formula & case & functional & remark & E_TS − E_IS, with the reactants adsorbed separately as the initial state [eV] \\
\hline
reaction ScCl3* + H* → ScCl2* + HCl* on Al/Sc-terminated Al3Sc(111) precovered with 10.3 H per nm² & 1.16 nm² cell & rev-vdW-DF2 & this method missed its lab check on clean surfaces' barriers; the barrier may be far too high, as the path may not begin at the reactant's lowest pose; the layer rearranges into a higher form than its reference, and a lower one may exist; the saddle is mainly another motion than the bond's breaking & 2.52 \\
the reaction SiF* + H* → HF* + Si* on Si-terminated NbSi2(10-12) & - & rev-vdW-DF2 & this method missed its lab check & 2.25 \\
ALD surface step SiH4* + Cl* → SiH3* + HCl* on Rh(111) with 4.0 nm⁻² of preadsorbed Cl & 1.01 nm² cell & r2SCAN+rVV10//rev-vdW-DF2 & the same calculation in rev-vdW-DF2 missed its lab check on clean surfaces' barriers; an adsorbed state may be short-lived; it may split as it lands; the saddle has no imaginary mode on a rigid slab; a lower path, on which other bonds change too, may exist; DFT didn't follow the whole path; the slab's lower magnetic state isn't used & 0.25 \\
bimolecular step Ru(CH3CH(CH2)CH3)Cl(CO)3_ads + H_ads → RuCl(CO)3_ads + CH3CH(CH3)CH3_ads on the Al-terminated RuAl(100) slab & - & optB88-vdW//rev-vdW-DF2 & the same calculation in rev-vdW-DF2 missed its lab check & 1.59 \\